Computed values

Compound & Space group & Method & Result \\
\hline
monoclinic NaMnInBr$_4$ & P2$_1$/m, No. 11 & r²SCAN+U+rVV10 & ⟨V$_{Bader}$⟩(Na) 10.4 Å3; ⟨V$_{Bader}$⟩(Mn) 14.2 Å3; ⟨V$_{Bader}$⟩(In) 31.0 Å3; ⟨V$_{Bader}$⟩(Br) 39.9 Å3 \\
orthorhombic SbO$_2$F & Pnna, No. 52 & r2SCAN & ⟨V$_{Bader}$⟩(Sb) 9.5 Å3; ⟨V$_{Bader}$⟩(O) 16.4 Å3; ⟨V$_{Bader}$⟩(F) 13.8 Å3 \\
ScRh6Ir & Fm-3m & r2SCAN & ⟨V$_{Bader}$⟩(Sc) 8.9 Å3; ⟨V$_{Bader}$⟩(Rh) 14.8 Å3; ⟨V$_{Bader}$⟩(Ir) 15.9 Å3 \\
Co6Ge2Si & Amm2 & r2SCAN & ⟨V$_{Bader}$⟩(Co) 10.9 Å3; ⟨V$_{Bader}$⟩(Ge) 13.2 Å3; ⟨V$_{Bader}$⟩(Si) 10.3 Å3 \\
trigonal Ba$_2$Ag$_{12}$Sb$_7$ & P$\bar{3}$, No. 147 & r2SCAN & ⟨V$_{Bader}$⟩(Ba) 27.6 Å3; ⟨V$_{Bader}$⟩(Ag) 20.7 Å3; ⟨V$_{Bader}$⟩(Sb) 28.4 Å3 \\
tetragonal Rh$_4$Pt$_2$In$_2$B & I4/mmm, No. 139 & r2SCAN & ⟨V$_{Bader}$⟩(Rh) 15.6 Å3; ⟨V$_{Bader}$⟩(Pt) 18.0 Å3; ⟨V$_{Bader}$⟩(In) 14.0 Å3; ⟨V$_{Bader}$⟩(B) 5.4 Å3 \\
V2MoB6 & P6/mmm & r2SCAN & ⟨V$_{Bader}$⟩(V) 8.1 Å3; ⟨V$_{Bader}$⟩(Mo) 11.3 Å3; ⟨V$_{Bader}$⟩(B) 7.6 Å3 \\
hexagonal Sc$_6$RuIn$_2$ & P$\bar{6}$2m, No. 189 & r2SCAN & ⟨V$_{Bader}$⟩(Sc) 14.1 Å3; ⟨V$_{Bader}$⟩(Ru) 38.4 Å3; ⟨V$_{Bader}$⟩(In) 40.1 Å3 \\
tetragonal HfAuIn & I4/mmm, No. 139 & r2SCAN & ⟨V$_{Bader}$⟩(Hf) 16.4 Å3; ⟨V$_{Bader}$⟩(Au) 24.2 Å3; ⟨V$_{Bader}$⟩(In) 24.0 Å3 \\
orthorhombic Li$_2$ScO$_2$F & Pmmn, No. 59 & r2SCAN & ⟨V$_{Bader}$⟩(Li) 3.0 Å3; ⟨V$_{Bader}$⟩(Sc) 8.1 Å3; ⟨V$_{Bader}$⟩(O) 14.3 Å3; ⟨V$_{Bader}$⟩(F) 14.6 Å3 \\
tetragonal LaPdAuAl$_2$ & P4/nmm, No. 129 & r2SCAN & ⟨V$_{Bader}$⟩(La) 22.2 Å3; ⟨V$_{Bader}$⟩(Pd) 31.3 Å3; ⟨V$_{Bader}$⟩(Au) 27.8 Å3; ⟨V$_{Bader}$⟩(Al) 10.2 Å3 \\
tetragonal Sr$_2$In$_7$Si & P$\bar{4}$m2, No. 115 & r2SCAN & ⟨V$_{Bader}$⟩(Sr) 22.8 Å3; ⟨V$_{Bader}$⟩(In) 29.9 Å3; ⟨V$_{Bader}$⟩(Si) 28.6 Å3 \\